Simulation summary

orthorhombic RbAs (No. 19) by r2SCAN+rVV10 → net moment 0.00 μB/atom
orthorhombic AlCu3Ca4 (No. 25) by r²SCAN → net moment 0.00 μB/atom
monoclinic Cr3P2O8 (No. 14) by r2SCAN+U+rVV10 → net moment 0.00 μB/atom
Ta5Be2As (I4/mcm) by r²SCAN → net moment 0.00 μB/atom
orthorhombic CuGd3O6 (No. 36) by r²SCAN (remark: the magnetic order is undecided) → net moment 1.90 μB/atom
CaNiSi2O6 (C2/c) by r²SCAN → net moment 0.00 μB/atom
rhombohedral ZrSrN2 (No. 166) by r2SCANh → net moment 0.00 μB/atom
monoclinic V2O11Se2 (No. 15) by HSE06 → net moment 0.00 μB/atom
orthorhombic Al5Co6Ge (No. 65) by r²SCAN → net moment 0.00 μB/atom
tetragonal AlMo4 (No. 87) by r²SCAN → net moment 0.00 μB/atom
ScNb2O6 (P21/c) by r²SCAN → net moment 0.11 μB/atom
zinc-blende PbTe by HSEsol → net moment 0.00 μB/atom